ordered MgMo0.75W0.25N2 (No. 44), biaxial ε∥ = -1%, (001) plane by r²SCAN -> maximum first-shell bond length around nitrogen 2.145 Å, relative change in the (001) interplanar spacing 0.456 %
CsF2I (No. 194) by HSE06 -> formation energy from the elements -2.0 eV per atom
AsW (No. 109) by TPSS -> atomic volume 16 A^3/atom
Pt2S2Se4Ti (No. 164), biaxial ε∥ = +1%, (0001) plane by r2SCAN+D3(BJ) -> relative change in the (0001) interplanar spacing -1.585 %
D019 Co3Mo (No. 194), biaxial ε∥ = +1%, (0001) plane by GGA-PBEsol -> relative change in the (0001) interplanar spacing -0.605 %
PbPo (No. 216) by LDA (remark: without LO-TO splitting) -> highest Γ-point phonon frequency 98 cm^-1
Hf3Sn2O10 (R-3m) by PET-OMat-S (machine-learned potential) -> B0 220 GPa
Ca4Ga6O12S (I-43m) by GGA-PBEsol -> formation energy from the elements -2.3 eV per atom
As2Cu2Er (No. 164), keeping the UCu2As2 lattice by GGA-PBEsol -> magnetic moment per atom 0.5 Bohr magnetons per atom
Co7Pt2Y3 (No. 166) by GGA-PBEsol -> magnetic moment per atom 0.7 Bohr magnetons per atom
ReS8TiV2 (No. 25) by rVV10 -> atomic volume 18 A^3/atom
Ag2Al3Cu3Ni2 (No. 8), at 3 GPa by r²SCAN -> density of states within about 0.2 eV of the Fermi energy 0.366 states/eV per atom